Task: estimate the DFT-PBEsol result for F₅KTi [I2₁2₁2₁].
Answer: volume 15.7 Å³/atom